DFT results

Formula & Case & Functional & Remark & Initial-state part of the F 1s shift (relative to F bonded to N in gaseous NF3) [eV] \\
\hline
bare Cu2O(111) & F atom (bonded to 2 Cu of the surface) of reacted NF3 (split into NO (with O from the slab, with no bond to the surface) and 3 × F (on Cu)), coverage 0.81 per nm² & r2SCAN ΔSCF on r2SCAN+rVV10 geometries & not checked against measurements; another termination may be more stable; the surface is metastable, as it has a lower form; includes a rearrangement of the slab; other products may be lower & -3.37 \\